First-principles data

TiN (Fm-3m, cubic), oxygen diffusing interstitially, rate-limiting transition state for 3D diffusion, O with 1 N and 3 Ti neighbors / r2SCAN meta-GGA / shortest O-N distance: 1.67 Å / shortest O-Ti distance: 1.92 Å / distance of O from the nearest ideal N site: 1.11 Å / length of O's hop: 1.08 Å